crystal, symmetry, theory, remark, mh* (harmonic average over directions) [m_0]
HgCdSSe, P3m1, r2SCAN+D3(BJ), doubtful: the gap is so narrow that the bands may be inverted, 0.103